When the gas-phase reaction Sc(Me-amd)3 → Sc(CH3NC(CH3)NCH2)(Me-amd) + HMe-amd (HMe-amd: N,N'-dimethylacetamidine, Me-amd: N,N'-dimethylacetamidinate) is calculated with r2SCAN+rVV10//PBE0-D3(BJ) (remark: not checked against measurements), the reaction enthalpy at 298 K is 285.4 kJ/mol.
We ran r2SCAN ΔSCF on r2SCAN+rVV10 geometries on a Cl atom (bonded to S; one of 2 alike) of intact adsorbed SOCl2 on pristine rhodium (111) substrate (coverage 1.01 per nm²) (remark: not checked against measurements; at best metastable, as a reacted form is lower) and found that its core-level Cl 2p3/2 binding-energy shift (relative to Cl bonded to S in gaseous SOCl2, after adding the adsorbate-free surface's work function) is -3.74 eV, its initial-state part of the Cl 2p3/2 shift (relative to Cl bonded to S in gaseous SOCl2, after adding the adsorbate-free surface's work function) is -0.38 eV and its final-state (screening) part of the Cl 2p3/2 shift (relative to Cl bonded to S in gaseous SOCl2, after adding the adsorbate-free surface's work function) is -3.36 eV.
When the etch reaction MnCl2(s) + 2 NH3(g) → MnCl2(NH3)2(g) of MnCl₂(s) (R-3m) is calculated with RPBE//r2SCAN+rVV10 (remark: only r2SCAN+rVV10 has a lab check's verdict), the overall reaction energy per atom removed is -0.54 eV.
We ran r2SCAN on HSE06 geometries on interstitial Fe next to interstitial H in diamond cubic Si (Fd-3m) (charge +1, spin 1, about Cs symmetry, nucleus: Fe with 9 Si at 2.30 to 2.83 Å, part of the defect and with the most spin) (remark: transition-metal guests' couplings missed their lab check; the orbital term is left out, and may be large) and found that its isotropic ⁵⁷Fe hyperfine coupling a is -11.2 MHz and its axial ⁵⁷Fe hyperfine coupling b (A∥ = a + 2b) is -2.87 MHz.